Simulation summary

| Compound | Symmetry | Case | Functional | Result |
|---|---|---|---|---|
| RuBi2O5 | #14 | - | DFT-r2SCAN | magnetization M 0.00 μ_B/atom |
| Ir2RhTi | #123 | 193Ir Mössbauer spectrum | DFT-r2SCAN | Ir quadrupole splitting -0.87 mm/s; zz component of the Ir electric-field-gradient tensor in its principal axis system -5.33 ×10²¹ V/m²; EFG asymmetry parameter η at the Ir site 0.63 |